When the band of the Si-O stretch of OH bonded to Si (mixed with the motion of the slab's own bonds; one mode per cell) at the reacting site after the step O-H* + RuCp2 → O-Ru(C5H5)* + CpH on α-cristobalite SiO<sub>2</sub>(101) surface with 4.9 single silanol groups per nm² (1.6 nm² cell) is calculated with rev-vdW-DF2 (remark: not checked against measurements; the product may have lower forms), the out-of-plane IR intensity per cell is 43 km/mol.
We ran rev-vdW-DF2 on the band of the symmetric N-C stretch of CH3 bonded to N (mixed with the rock of CH3 bonded to N; Si-N stretch of N bonded to two C and Si; one mode per cell) at the reacting site after the step SiMe3(NMe2) → SiMe3* + NMe2* on adsorbate-free Si(100) with tilted dimers in a p(2×2) arrangement (1.2 nm² cell) (remark: not checked against measurements; the product may have lower forms) and found that its out-of-plane IR intensity per cell is 25 km/mol.